First-principles data

Crystal & Symmetry & Functional & Result \\
\hline
ordered LiTa₀.₂₅Nb₀.₇₅O₃ & R3, #146 & harmonic phonons in HSE06 (as a correction to r2SCAN's) & mean phonon wavenumber at the HSE06 level 375 cm^-1; E_ZPE from HSE06 phonons 69.8 meV/atom; lowest phonon frequency at cell-doubling wavevectors (HSE06, negative if imaginary) 61 cm^-1; highest phonon wavenumber from the HSE06 hybrid functional 920 cm^-1; HSE06 rms displacement of Li along one axis at 0 K 0.091 Å; Li mean force constant ⟨F⟩ from HSE06 45 N/m \\
SrCd3O4 & P2/c & harmonic phonons in HSE06 (as a correction to r2SCAN's) & mean phonon wavenumber at the HSE06 level 228 cm^-1; E_ZPE from HSE06 phonons 42.4 meV/atom; lowest phonon frequency at cell-doubling wavevectors (HSE06, negative if imaginary) 57 cm^-1; highest phonon wavenumber from the HSE06 hybrid functional 487 cm^-1; HSE06 rms displacement of Sr along one axis at 0 K 0.0379 Å; Sr mean force constant ⟨F⟩ from HSE06 144 N/m \\
Mg₂VO₄ (magnesium vanadium oxide) & I4₁/amd, #141 & harmonic phonons in HSE06 (with PBEsol+U's Born charges) & mean phonon wavenumber at the HSE06 level 402 cm^-1; E_ZPE from HSE06 phonons 74.8 meV/atom; lowest phonon frequency at cell-doubling wavevectors (HSE06, negative if imaginary) 97 cm^-1; highest phonon wavenumber from the HSE06 hybrid functional 838 cm^-1; HSE06 rms displacement of V along one axis at 0 K 0.0371 Å; V mean force constant ⟨F⟩ from HSE06 479 N/m \\
perovskite HoGaO₃ & - & harmonic phonons in HSE06 (as a correction to r2SCAN's) & mean phonon wavenumber at the HSE06 level 341 cm^-1; E_ZPE from HSE06 phonons 63.4 meV/atom; lowest phonon frequency at cell-doubling wavevectors (HSE06, negative if imaginary) 69 cm^-1; highest phonon wavenumber from the HSE06 hybrid functional 686 cm^-1; HSE06 rms displacement of O along one axis at 0 K 0.0528 Å; O mean force constant ⟨F⟩ from HSE06 203 N/m \\